{"formula": "Cr8B3C", "sg": "C2", "xc": "MVS", "density of electronic states g(E) within roughly 0.4 eV on either side of the Fermi level [states/eV per atom]": 0.783}
{"formula": "CsKPdH2(110) slab", "sg": "I4mm", "case": "12.0 Å thick film", "xc": "DFT (LDA)", "ionization energy [eV]": 3.32}